When the initial uptake of tetrakis(dimethylamido)zirconium after the inhibitor bis(dimethylamino)dimethylsilane (100 Pa; a layer with a one-molecule gap in each cell wherever it stays) on bare TiN(100) versus hydroxylated monoclinic ZrO2(-111), with 4.5 bridging OH per nm² (precursor partial pressure 10 Pa) is calculated with transition-state theory on r2SCAN+rVV10 (no better than guessing on published processes) (remark: this method missed its lab check on sticking probabilities; first steps on ideal surfaces, not a film's selectivity; this approach missed its lab check on selectivity; uptake on TiN(100) may be too high), the decades of uptake selectivity, TiN(100) over ZrO₂, at 150 °C is 0.0 and the decades of uptake selectivity, TiN(100) over ZrO₂, at 250 °C is 0.0.